Calculated properties

Co3PdPt2 (space group Amm2)
functional: PBEsol+DMFT
largest lasting magnetic moment of any d shell in the paramagnetic regime: 1.512 μB
max. instantaneous d moment: 1.876 μB
quasiparticle mass enhancement: 3.016

Sr2FeZnO6 (space group Fm-3m)
functional: PBEsol+DMFT
largest lasting magnetic moment of any d shell in the paramagnetic regime: 2.888 μB
max. instantaneous d moment: 3.155 μB